Task: estimate the r²SCAN result for Ti₃ZnC (space group C2/m).
Answer: ε_2^inter(0.5 eV) 47, ε_2^inter(0.75 eV) 40, ε_2^inter(1 eV) 35, ε_2^inter(1.25 eV) 26, ε_2^inter(1.5 eV) 22 and ε_2^inter(2 eV) 19

Task: estimate the r²SCAN result for LaMgZn₂Ga₂ (space group P3̄m1).
Answer: ε_2^inter(3 eV) 15 and ε_2^inter(5 eV) 8.0

Task: estimate the r²SCAN result for LaRh₂Bi (space group Pnma).
Answer: ε_2^inter(3 eV) 13 and ε_2^inter(5 eV) 9.8

Q: What does r²SCAN give for TaIr₅Al₄ (space group P4/mmm)?
A: The ε_2^inter(0.5 eV) is 33, the ε_2^inter(0.75 eV) is 16, the ε_2^inter(1 eV) is 11, the ε_2^inter(1.25 eV) is 12, the ε_2^inter(1.5 eV) is 17 and the ε_2^inter(2 eV) is 18.

Task: estimate the r²SCAN result for Ba₂RhZn₂ (space group C2/m).
Answer: ε_2^inter(3 eV) 7.3 and ε_2^inter(5 eV) 3.3

Q: What does r²SCAN give for SrRh₂SnAs (space group P4/nmm)?
A: The ε_2^inter(3 eV) is 8.0 and the ε_2^inter(5 eV) is 6.7.

Task: estimate the r²SCAN result for Mo2Ni9Zn (space group P4/mmm).
Answer: ε_2^inter(3 eV) 20 and ε_2^inter(5 eV) 6.7

Task: estimate the r²SCAN result for Sc₂AgZn₁₆ (space group R3m).
Answer: ε_2^inter(0.5 eV) 133, ε_2^inter(0.75 eV) 65, ε_2^inter(1 eV) 36, ε_2^inter(1.25 eV) 26, ε_2^inter(1.5 eV) 22 and ε_2^inter(2 eV) 23

Q: What does r²SCAN give for LaCu6Zn6 (space group Immm)?
A: The ε_2^inter(0.5 eV) is 178, the ε_2^inter(0.75 eV) is 82, the ε_2^inter(1 eV) is 37, the ε_2^inter(1.25 eV) is 27, the ε_2^inter(1.5 eV) is 20 and the ε_2^inter(2 eV) is 15.

Task: estimate the r²SCAN result for Nb₂Ni₂Ir (space group P4/mbm).
Answer: ε_2^inter(3 eV) 30 and ε_2^inter(5 eV) 12

Q: What does r²SCAN give for YSc₂Al₂ (space group P4/mbm)?
A: The ε_2^inter(0.5 eV) is 68, the ε_2^inter(0.75 eV) is 54, the ε_2^inter(1 eV) is 33, the ε_2^inter(1.25 eV) is 23, the ε_2^inter(1.5 eV) is 16 and the ε_2^inter(2 eV) is 11.

Task: estimate the r²SCAN result for CrFe (space group P4/nmm).
Answer: ε_2^inter(0.5 eV) 43, ε_2^inter(0.75 eV) 49, ε_2^inter(1 eV) 41, ε_2^inter(1.25 eV) 33, ε_2^inter(1.5 eV) 31 and ε_2^inter(2 eV) 30